Relaxed structures from a DFT study of Ag on Si's site at the Lomer edge dislocation in Si (Fd-3m)

They can include metastable forms and reference structures, such as a clean host or a free molecule. Learned potentials proposed many of the starting structures, and made any amorphous part.

The defect in the dipole's cell (AgSi559, charge -2, net moment 0.9 μB), relaxed in r2SCAN:
560
Lattice="19.118 -19.3038 -1.9265 19.1181 19.3038 1.9234 0 0 15.3992" pbc="T T T"
Si 19.197 -17.247 -0.002
Si 21.215 -15.864 -0.003
Si 17.385 -15.841 -0.003
Si 15.896 -11.675 -0.002
Si 19.631 -11.733 -0.004
Si 23.473 -11.727 -0.005
Si 12.121 -11.564 -0.003
Si 25.452 -10.361 -0.004
Si 14.045 -10.296 -0.002
Si 17.786 -10.311 -0.003
Si 21.556 -10.338 -0.006
Si 8.276 -6.477 0
Si 12.118 -6.475 -0.001
Si 15.836 -6.302 -0.002
Si 19.553 -6.168 -0.007
Si 23.412 -6.144 -0.007
Si 27.36 -6.025 -0.005
Si 31.281 -6.042 -0.002
Si 10.197 -5.241 0
Si 6.493 -5.026 0
Si 13.902 -5.023 -0.001
Si 17.59 -4.805 -0.006
Si 21.418 -4.769 -0.007
Si 25.305 -4.716 -0.007
Si 33.341 -4.739 -0.002
Si 29.334 -4.574 -0.003
Si 9.009 -1.244 0
Si 11.392 -1.243 0.002
Si 5.413 -0.766 0.001
Si 14.986 -0.761 -0.003
Si 1.543 -0.708 0
Si 18.859 -0.683 -0.005
Si 26.791 -0.706 -0.002
Si 35.908 -0.666 -0.003
Si 22.746 -0.495 -0.017
Si 31.964 -0.549 -0.003
Si 18.85 -18.592 1.924
Si 17.578 -14.483 1.922
Si 21.396 -14.492 1.922
Si 19.531 -13.103 1.921
Si 23.398 -13.131 1.92
Si 15.826 -12.988 1.924
Si 10.19 -9.024 1.92
Si 14.052 -9.009 1.922
Si 17.793 -8.97 1.92
Si 21.56 -8.943 1.917
Si 25.453 -8.924 1.919
Si 29.312 -8.923 1.922
Si 8.261 -7.754 1.924
Si 12.122 -7.754 1.922
Si 15.896 -7.619 1.921
Si 23.477 -7.554 1.915
Si 19.64 -7.545 1.914
Si 27.382 -7.475 1.919
Si 10.2 -3.994 1.925
Si 6.588 -3.724 1.925
Si 13.814 -3.719 1.925
Si 17.407 -3.445 1.916
Si 21.259 -3.365 1.894
Si 25.202 -3.31 1.915
Si 33.472 -3.342 1.924
Si 8.51 -2.479 1.924
Si 11.889 -2.478 1.926
Si 4.99 -2.1 1.925
Si 15.413 -2.095 1.922
Si 19.215 -2.03 1.916
Si 35.575 -2.021 1.923
Si 23.119 -1.924 1.886
Si 27.162 -1.94 1.936
Si 31.578 -1.902 1.926
Si 7.941 1.896 1.925
Si 12.444 1.897 1.926
Si 3.939 2.024 1.925
Si 16.432 2.03 1.928
Si 20.276 2.086 1.935
Si 34.515 2.101 1.921
Si 27.597 2.429 1.893
Si 30.995 2.485 1.925
Si 10.194 3.113 1.926
Si 6.045 3.344 1.923
Si 14.334 3.347 1.929
Si 18.265 3.451 1.933
Si 25.619 3.603 1.897
Si 32.918 3.726 1.926
Si 29.273 3.967 1.917
Si 8.257 7.488 1.924
Si 12.126 7.486 1.926
Si 16.029 7.572 1.928
Si 19.867 7.565 1.925
Si 23.608 7.606 1.921
Si 27.365 7.718 1.915
Si 10.194 8.931 1.925
Si 14.055 8.935 1.927
Si 17.948 8.959 1.926
Si 21.722 8.975 1.924
Si 25.45 8.996 1.922
Si 29.297 8.992 1.92
Si 23.683 12.99 1.923
Si 16.112 13.138 1.926
Si 19.978 13.106 1.925
Si 18.115 14.497 1.925
Si 21.931 14.485 1.924
Si 29.356 -3.149 1.955
Si 23.942 2.027 1.967
Si 22.083 3.494 1.97
Si 19.199 -17.246 3.848
Si 21.216 -15.864 3.847
Si 17.388 -15.839 3.848
Si 15.897 -11.674 3.848
Si 19.632 -11.733 3.845
Si 23.472 -11.727 3.844
Si 12.121 -11.564 3.845
Si 25.451 -10.361 3.844
Si 14.045 -10.296 3.846
Si 17.787 -10.31 3.845
Si 21.556 -10.338 3.842
Si 8.277 -6.478 3.849
Si 12.116 -6.479 3.849
Si 15.836 -6.303 3.845
Si 19.554 -6.165 3.83
Si 23.406 -6.151 3.839
Si 27.357 -6.032 3.845
Si 10.197 -5.241 3.849
Si 6.494 -5.027 3.85
Si 13.9 -5.025 3.849
Si 17.59 -4.805 3.84
Si 21.421 -4.763 3.824
Si 25.298 -4.726 3.834
Si 33.34 -4.74 3.849
Si 9.007 -1.245 3.85
Si 14.982 -0.764 3.847
Si 18.849 -0.701 3.847
Si 35.904 -0.665 3.847
Si 26.665 -0.552 3.828
Si 31.961 -0.543 3.847
Si 7.548 0.544 3.85
Si 3.605 0.669 3.85
Si 20.656 0.722 3.845
Si 34.095 0.767 3.847
Si 28.115 1.239 3.842
Si 30.498 1.244 3.845
Si 6.171 4.744 3.848
Si 25.588 4.964 3.812
Si 33.016 5.028 3.849
Si 29.297 5.223 3.838
Si 8.232 6.04 3.849
Si 23.678 6.29 3.845
Si 27.362 6.437 3.837
Si 31.219 6.462 3.843
Si 21.723 10.314 3.848
Si 25.456 10.285 3.846
Si 19.88 11.738 3.85
Si 23.614 11.675 3.848
Si 22.121 15.842 3.849
Si 18.297 15.868 3.85
Si 20.313 17.25 3.849
Si 31.289 -6.054 3.86
Si 29.342 -4.602 3.862
Si 11.39 -1.244 3.851
Si 5.412 -0.766 3.85
Si 1.541 -0.708 3.85
Si 22.727 -0.657 3.857
Si 12.846 0.548 3.851
Si 16.784 0.677 3.851
Si 24.518 0.796 3.882
Si 10.191 4.576 3.85
Si 14.209 4.744 3.854
Si 18.094 4.817 3.857
Si 21.885 4.845 3.873
Si 12.152 6.04 3.852
Si 16.098 6.174 3.856
Si 19.948 6.22 3.866
Si 17.951 10.35 3.851
Si 14.057 10.368 3.852
Si 16.036 11.736 3.851
Si 12.136 11.818 3.851
Si 18.849 -18.591 5.773
Si 17.58 -14.481 5.772
Si 21.396 -14.492 5.772
Si 19.532 -13.101 5.771
Si 23.398 -13.13 5.77
Si 15.827 -12.987 5.774
Si 10.187 -9.03 5.775
Si 14.05 -9.011 5.772
Si 17.794 -8.968 5.766
Si 21.558 -8.946 5.766
Si 25.45 -8.926 5.769
Si 29.311 -8.925 5.773
Si 8.262 -7.753 5.775
Si 12.119 -7.758 5.774
Si 15.895 -7.619 5.77
Si 23.474 -7.558 5.765
Si 19.641 -7.543 5.758
Si 27.378 -7.479 5.77
Si 10.197 -3.995 5.775
Si 6.586 -3.724 5.775
Si 13.81 -3.722 5.774
Si 17.396 -3.455 5.768
Si 21.219 -3.429 5.768
Si 25.165 -3.339 5.765
Si 33.462 -3.34 5.773
Si 29.313 -3.116 5.769
Si 8.508 -2.479 5.774
Si 11.886 -2.479 5.776
Si 4.988 -2.101 5.775
Si 15.408 -2.099 5.772
Si 19.205 -2.048 5.77
Si 23.06 -2.021 5.77
Si 35.569 -2.019 5.772
Si 27.059 -1.889 5.763
Si 31.566 -1.894 5.772
Si 7.941 1.896 5.774
Si 12.447 1.896 5.776
Si 3.939 2.024 5.774
Si 16.443 2.026 5.776
Si 20.298 2.057 5.774
Si 24.091 2.093 5.8
Si 34.519 2.102 5.772
Si 27.614 2.472 5.768
Si 30.997 2.477 5.771
Si 10.195 3.112 5.776
Si 6.045 3.344 5.773
Si 14.341 3.345 5.779
Si 18.284 3.44 5.777
Si 22.106 3.465 5.779
Si 25.689 3.714 5.773
Si 32.919 3.723 5.773
Si 29.303 3.988 5.771
Si 8.256 7.488 5.773
Si 12.126 7.485 5.776
Si 16.029 7.573 5.779
Si 19.861 7.579 5.785
Si 23.614 7.611 5.769
Si 27.369 7.725 5.762
Si 10.194 8.93 5.774
Si 14.054 8.935 5.778
Si 17.942 8.969 5.782
Si 21.724 8.977 5.773
Si 25.454 9.002 5.773
Si 29.301 8.996 5.767
Si 23.684 12.99 5.773
Si 16.112 13.139 5.775
Si 19.979 13.106 5.775
Si 18.116 14.496 5.775
Si 21.931 14.485 5.774
Si 19.199 -17.246 7.698
Si 21.216 -15.863 7.697
Si 17.389 -15.839 7.697
Si 15.901 -11.669 7.697
Si 19.631 -11.732 7.696
Si 23.471 -11.727 7.695
Si 12.122 -11.563 7.703
Si 25.449 -10.361 7.695
Si 14.046 -10.295 7.7
Si 17.791 -10.303 7.696
Si 21.555 -10.337 7.694
Si 8.275 -6.478 7.701
Si 12.114 -6.479 7.699
Si 15.831 -6.307 7.697
Si 19.537 -6.19 7.692
Si 23.401 -6.161 7.692
Si 27.351 -6.033 7.694
Si 31.275 -6.038 7.698
Si 10.195 -5.242 7.7
Si 6.493 -5.027 7.7
Si 13.898 -5.027 7.699
Si 17.585 -4.811 7.694
Si 21.4 -4.802 7.692
Si 25.292 -4.734 7.692
Si 33.335 -4.737 7.699
Si 29.315 -4.571 7.696
Si 9.007 -1.245 7.699
Si 11.39 -1.244 7.701
Si 5.412 -0.766 7.7
Si 14.983 -0.765 7.696
Si 1.541 -0.708 7.7
Si 18.849 -0.708 7.695
Si 22.723 -0.669 7.692
Si 35.903 -0.665 7.697
Si 26.663 -0.551 7.696
Si 31.958 -0.543 7.697
Si 7.548 0.544 7.699
Si 12.847 0.547 7.701
Si 3.605 0.669 7.699
Si 16.787 0.675 7.701
Si 20.657 0.714 7.697
Si 24.529 0.765 7.699
Si 34.094 0.768 7.697
Si 28.115 1.243 7.697
Si 30.499 1.246 7.698
Si 10.192 4.575 7.7
Si 6.171 4.744 7.698
Si 14.212 4.743 7.702
Si 18.103 4.808 7.701
Si 21.914 4.819 7.7
Si 25.604 5.016 7.699
Si 33.017 5.026 7.698
Si 29.307 5.233 7.698
Si 8.232 6.04 7.699
Si 12.154 6.038 7.701
Si 16.105 6.169 7.702
Si 19.964 6.202 7.701
Si 23.676 6.304 7.699
Si 27.385 6.466 7.699
Si 31.228 6.469 7.697
Si 21.728 10.313 7.7
Si 25.458 10.286 7.699
Si 14.058 10.365 7.705
Si 17.946 10.36 7.702
Si 16.032 11.742 7.702
Si 19.882 11.737 7.7
Si 23.615 11.676 7.699
Si 12.139 11.811 7.707
Si 22.119 15.842 7.699
Si 18.293 15.869 7.7
Si 20.31 17.25 7.699
Si 18.849 -18.591 9.623
Si 17.578 -14.482 9.623
Si 21.395 -14.491 9.622
Si 19.531 -13.101 9.621
Si 23.397 -13.13 9.62
Si 15.827 -12.985 9.621
Si 10.19 -9.024 9.63
Si 14.052 -9.009 9.625
Si 17.793 -8.969 9.627
Si 21.558 -8.946 9.62
Si 25.45 -8.926 9.62
Si 29.312 -8.925 9.621
Si 8.261 -7.754 9.626
Si 12.122 -7.754 9.627
Si 15.897 -7.618 9.625
Si 23.474 -7.558 9.621
Si 19.64 -7.544 9.627
Si 27.379 -7.479 9.62
Si 10.197 -3.994 9.625
Si 6.586 -3.723 9.625
Si 13.81 -3.722 9.624
Si 17.396 -3.455 9.618
Si 21.217 -3.43 9.614
Si 25.165 -3.339 9.618
Si 33.462 -3.34 9.623
Si 29.313 -3.116 9.623
Si 8.508 -2.479 9.624
Si 11.886 -2.479 9.626
Si 4.988 -2.1 9.625
Si 15.409 -2.098 9.622
Si 19.205 -2.048 9.622
Si 23.059 -2.022 9.613
Si 35.569 -2.02 9.622
Si 27.059 -1.89 9.629
Si 31.566 -1.894 9.623
Si 7.941 1.896 9.624
Si 12.447 1.896 9.625
Si 3.939 2.024 9.624
Si 16.442 2.026 9.624
Si 20.297 2.057 9.62
Si 24.09 2.092 9.597
Si 34.519 2.102 9.621
Si 27.614 2.471 9.625
Si 30.996 2.477 9.625
Si 10.195 3.112 9.626
Si 6.045 3.345 9.623
Si 14.341 3.345 9.628
Si 18.284 3.44 9.626
Si 22.106 3.464 9.622
Si 25.688 3.713 9.626
Si 32.919 3.723 9.622
Si 29.303 3.987 9.624
Si 8.255 7.487 9.623
Si 12.126 7.484 9.625
Si 16.031 7.57 9.625
Si 19.861 7.578 9.617
Si 23.615 7.61 9.63
Si 27.368 7.723 9.637
Si 10.193 8.928 9.624
Si 14.058 8.929 9.625
Si 17.943 8.967 9.621
Si 21.725 8.976 9.626
Si 25.454 9.002 9.625
Si 29.3 8.995 9.63
Si 23.683 12.99 9.624
Si 16.108 13.141 9.627
Si 19.977 13.106 9.625
Si 18.113 14.497 9.624
Si 21.93 14.485 9.624
Si 19.197 -17.246 11.548
Si 21.215 -15.864 11.546
Si 17.385 -15.841 11.547
Si 15.896 -11.675 11.549
Si 19.631 -11.733 11.547
Si 23.472 -11.727 11.546
Si 25.451 -10.361 11.547
Si 14.045 -10.296 11.549
Si 17.786 -10.311 11.549
Si 21.556 -10.337 11.546
Si 15.836 -6.302 11.549
Si 23.405 -6.152 11.545
Si 31.289 -6.055 11.535
Si 27.357 -6.033 11.544
Si 6.493 -5.026 11.55
Si 17.59 -4.805 11.548
Si 33.341 -4.742 11.546
Si 29.342 -4.602 11.531
Si 9.007 -1.244 11.549
Si 5.412 -0.765 11.55
Si 14.982 -0.763 11.546
Si 1.541 -0.708 11.55
Si 18.848 -0.701 11.543
Si 22.723 -0.66 11.525
Si 35.904 -0.665 11.547
Si 31.961 -0.543 11.547
Si 7.548 0.545 11.549
Si 3.605 0.669 11.549
Si 20.655 0.722 11.549
Si 24.517 0.791 11.513
Si 34.095 0.767 11.546
Si 10.19 4.575 11.55
Si 6.17 4.744 11.548
Si 18.093 4.817 11.545
Si 21.884 4.844 11.527
Si 33.017 5.03 11.545
Si 8.231 6.04 11.549
Si 19.947 6.219 11.536
Si 14.06 10.363 11.546
Si 16.036 11.735 11.55
Si 19.88 11.738 11.55
Si 23.614 11.675 11.549
Si 12.14 11.81 11.542
Si 22.119 15.842 11.549
Si 18.293 15.868 11.549
Si 20.31 17.251 11.548
Si 12.121 -11.563 11.551
Si 8.276 -6.477 11.551
Si 12.118 -6.475 11.55
Si 19.553 -6.167 11.554
Si 10.197 -5.241 11.55
Si 13.902 -5.023 11.55
Si 21.418 -4.766 11.559
Si 25.297 -4.727 11.55
Si 11.39 -1.243 11.551
Si 26.666 -0.553 11.563
Si 12.846 0.548 11.551
Si 16.784 0.678 11.551
Si 28.115 1.239 11.551
Si 30.498 1.244 11.551
Si 14.208 4.744 11.551
Si 25.585 4.958 11.59
Si 29.297 5.223 11.557
Si 12.151 6.039 11.551
Si 16.099 6.172 11.55
Si 23.678 6.288 11.554
Si 27.36 6.433 11.562
Si 31.219 6.462 11.551
Si 17.952 10.349 11.551
Si 21.724 10.314 11.551
Si 25.456 10.285 11.551
Si 29.355 -3.149 13.438
Si 23.933 2.018 13.43
Si 22.079 3.493 13.431
Si 18.851 -18.592 13.473
Si 17.577 -14.483 13.472
Si 21.395 -14.492 13.472
Si 19.531 -13.103 13.471
Si 23.397 -13.131 13.47
Si 15.823 -12.99 13.473
Si 10.19 -9.024 13.474
Si 14.052 -9.009 13.473
Si 17.793 -8.97 13.473
Si 21.56 -8.944 13.47
Si 25.452 -8.924 13.47
Si 29.312 -8.924 13.472
Si 8.26 -7.754 13.475
Si 12.122 -7.754 13.474
Si 15.896 -7.618 13.473
Si 23.477 -7.554 13.471
Si 19.64 -7.545 13.472
Si 27.382 -7.476 13.472
Si 10.2 -3.993 13.475
Si 6.588 -3.723 13.475
Si 13.815 -3.718 13.474
Si 17.406 -3.445 13.471
Si 21.255 -3.369 13.486
Si 25.202 -3.312 13.468
Si 33.472 -3.343 13.471
Si 8.51 -2.479 13.474
Si 11.889 -2.478 13.476
Si 4.99 -2.1 13.475
Si 15.414 -2.094 13.472
Si 19.214 -2.031 13.475
Si 35.575 -2.021 13.472
Si 23.114 -1.933 13.492
Si 27.16 -1.939 13.457
Si 31.579 -1.902 13.468
Si 7.94 1.897 13.474
Si 12.443 1.897 13.475
Si 3.938 2.024 13.474
Si 16.43 2.031 13.473
Si 20.271 2.087 13.457
Si 34.514 2.101 13.472
Si 27.597 2.427 13.501
Si 30.995 2.486 13.471
Si 10.193 3.113 13.476
Si 6.044 3.344 13.473
Si 14.334 3.347 13.478
Si 18.263 3.452 13.471
Si 25.615 3.594 13.507
Si 32.918 3.727 13.467
Si 29.272 3.967 13.479
Si 8.256 7.488 13.473
Si 12.126 7.485 13.475
Si 16.029 7.572 13.476
Si 19.867 7.565 13.476
Si 23.608 7.606 13.476
Si 27.365 7.718 13.481
Si 10.194 8.93 13.474
Si 14.055 8.935 13.475
Si 17.948 8.959 13.477
Si 21.722 8.975 13.474
Si 25.45 8.996 13.475
Si 29.298 8.992 13.476
Si 23.683 12.99 13.474
Si 16.113 13.137 13.474
Si 19.978 13.106 13.475
Si 18.115 14.496 13.474
Si 21.931 14.485 13.474
Si 7.549 0.544 15.399
Si 12.847 0.55 15.4
Si 3.606 0.669 15.399
Si 16.786 0.685 15.4
Si 20.649 0.776 15.395
Ag 24.798 0.761 15.402
Si 34.095 0.761 15.396
Si 28.143 1.157 15.397
Si 30.524 1.253 15.397
Si 10.191 4.576 15.4
Si 6.171 4.744 15.398
Si 14.208 4.745 15.402
Si 18.095 4.814 15.401
Si 21.909 4.804 15.4
Si 25.574 4.954 15.399
Si 33.013 5.024 15.397
Si 29.298 5.222 15.397
Si 8.232 6.04 15.399
Si 12.152 6.04 15.402
Si 16.1 6.173 15.402
Si 19.967 6.194 15.4
Si 23.671 6.286 15.398
Si 27.355 6.424 15.398
Si 31.219 6.461 15.397
Si 17.951 10.35 15.401
Si 21.723 10.313 15.399
Si 25.455 10.284 15.398
Si 14.057 10.368 15.4
Si 16.036 11.736 15.4
Si 19.88 11.737 15.399
Si 23.613 11.675 15.398
Si 12.136 11.817 15.398
Si 22.121 15.842 15.399
Si 18.297 15.868 15.399
Si 20.313 17.25 15.398
